crystal & symmetry & case & theory & remark & result \\
\hline
V2FePt6 & P-62m & - & PBEsol & not the ground state & shear sound speed (polycrystalline) 2.353 km/s; Debye temperature Θ_D from the average sound velocity 325.2 K \\
PtCu2 & I41/amd & (101) surface, 10.9 Å film & PBEsol & - & work function 5.10 eV \\
ZrSn2SSe5 & Cm & sheet, 1 layer & rVV10 & - & E_vac − E_VBM 6.04 eV \\
CuIn5 & No. 140 & (100) face, t_film = 10.4 Å & r2SCAN+SOC & - & work function 4.11 eV \\
Si5C2Sn3 & No. 8 & - & r2SCAN & - & unit-cell edge length a 13.66 Å; unit-cell edge length b 3.290 Å; lattice parameter c 10.04 Å \\
triiron silicide & No. 225 & Mn incorporated on the Fe sublattice (next to 4 Fe and 4 Si), 8.33% Mn-doped & vdW-DF2 & - & N(E) within ~0.4 eV of E_F 0.925 states/eV per atom; spin polarization P close to the Fermi level 36.92 %; cell spin magnetic moment 14.77 Bohr magnetons; largest single-site spin moment (m_max) 2.286 Bohr magnetons \\
Y3Rh9Sn3Si2 & No. 189 & neutral antisite Sn on the Si sublattice, 34-atom supercell, elemental reference states & r2SCAN+D3(BJ) & - & energy of formation 1.86 eV \\
BaSrSe2O8 & No. 148 & N incorporated on the O sublattice (4-fold site), 3.12% N-doped & r2SCAN & - & cell spin magnetic moment 1 Bohr magnetons; largest single-site spin moment (m_max) 0.624 Bohr magnetons \\
Cs4Al4AsTe7 & P1 & far pair & r2SCAN & - & calculated largest gap near E_F 1.690 eV; calculated gap between the highest occupied and lowest unoccupied levels 0.848 eV \\
Sc2Mn2CSi2 & No. 139 & (100) face, t_film = 5.7 Å & HSE06 & - & total magnetic moment per atom 1.07 Bohr magnetons per atom \\
Pb2HfZr5O14 & No. 6 & - & LAK & - & calculated VBM–CBM gap 3.58 eV \\
Cu6HfZr2As6 & No. 162 & - & r2SCAN & - & enthalpy of formation -0.56 eV atom⁻¹ \\